Computed values

PBE predicts that Ti substituting for Ga (site 1 of 3) in Ga3AlSb4 [R3m] (1 in 12) (remark: doubtful) has a ΔE_sub of 1.04 eV. PBEsol predicts that bismuth at the silicon position (site 2 of 2) in tetragonal HfSnSi2O8 [I-4m2] (1/6 substitution) has a net spin magnetic moment per cell of 0.999 μ_B and a maximum local spin moment of 0.253 μ_B.